First-principles data

A Zn atom (neighbours O at 1.94, 1.98 and 1.98 Å; H at 1.61 Å; nearest metal Zn at 2.82 Å; 1.61 Å from the defect) at interstitial H (charge -1; as H on metal; nearest metals Zn at 1.6 Å, Zn at 1.7 Å, In at 2.6 Å, Ga at 2.9 Å and Zn at 3.2 Å) in amorphous InGaZnO_x (In/Ga/Zn molar ratio 2/1/1) was studied in HSE06 on r²SCAN geometries (remark: such values missed their lab check; a learned potential made the glass; usually not the lowest form at this charge; includes a lasting rearrangement of the glass), where its quadrupole coupling C_Q of ⁶⁷Zn equals 9.5 MHz and its field-gradient asymmetry η equals 0.81.
Within ωB97X-D3(BJ), gaseous AlBr3(thf)⁺ (doublet, cation of: tribromo(tetrahydrofuran)aluminium) is found to have a shortest Al-Br distance (center to ligand) of 2.197 Å, a longest Al-Br distance (center to ligand) of 2.327 Å, a Al-O distance of 1.810 Å, a smallest Br-Al-Br angle of 77 degrees, a largest Br-Al-Br angle of 124 degrees and a smallest Br-Al-O angle of 108 degrees.
Within r²SCAN+rVV10, a w-AlN(0001) capacitor with VO2-terminated SrVO3(001) electrodes under short-circuit boundary conditions (8 cation planes thick, cubic perovskite SrVO3 strained to fit the film, abrupt single-domain model, planes counted from the interface that the polarization points away from) (remark: not checked against measurements; an electrode reconstructed) is found to have an out-of-plane polar cation-anion offset in cation plane 7 of 0.56 Å and an out-of-plane polar cation-anion offset in cation plane 8 of 0.55 Å.
Within r²SCAN+rVV10, the reaction OH* + PhCOOH → C7H5O2* + H2O (PhCOOH = benzoic acid) on a-HfO2 (6.7 OH/nm²) (1.19 nm² periodic slab model) (remark: not checked against measurements; one patch of a glass that a learned potential made) is found to have a reaction energy (from the separated reactants to the adsorbed products) of -1.71 eV and a reaction energy (from the separated reactants to the separated products, with the surface annealed) of -0.61 eV.
Within LDA on r²SCAN geometries, the single Shockley stacking fault (4,2) on (0001) in SiC (P63mc) (6H polytype, Zhdanov numbers counted towards the Si face) is found to have a step in an electron's potential energy across the fault (going towards the cation face) of 0.000 eV.
A C atom (in C4H10AlO; bonded to H, O and 2 C) of reacted AlMe2(OiPr) (split into C4H10AlClO (with Cl from the slab, with no bond to the surface) and CH3 (on Si)) on Si(100)-(2×1), with one Cl on each dimer atom (coverage 0.85 per nm²) was studied in r²SCAN on r²SCAN+rVV10 geometries (remark: other products may be lower), where its Bader charge of C (ground state) equals 0.55 e, its Bader charge of C (with the core hole, counting its charge) equals -0.55 e and its adsorbate's gain of Bader electrons with the core hole (which overstates the charge transfer) equals 0.10.
Within RPBE//rev-vdW-DF2, the reaction Al(CH3)* + H* → Al* + CH4* on Al-terminated θ-CuAl2(001) (remark: this method puts whole depositions too far uphill) is found to have a reaction energy (each species adsorbed separately) of -0.51 eV.
Within LAK on r²SCAN geometries, an H atom (neighbours In at 2.44 Å (which has 5 O); nearest O at 2.69 and 2.73 Å; H at 0.760 Å) at an O vacancy holding two H (charge +1; as H2; the missing O was bonded to 1 In and 2 Ga; nearest metals Ga at 1.8 Å, In at 2.1 Å, Ga at 3.0 Å, Ga at 3.0 Å and Ga at 3.2 Å) in amorphous ternary oxide containing indium and gallium in a mole ratio of 1 to 1 (remark: not checked against measurements; a learned potential made the glass; it may ionize in a larger cell; this form is never the stable one in HSE06) is found to have an isotropic ¹H hyperfine coupling of -7.1 MHz, a principal ¹H hyperfine value (smallest in size) of 7.3 MHz, a principal ¹H hyperfine value (middle in size) of -13.6 MHz and a principal ¹H hyperfine value (largest in size) of -15.0 MHz.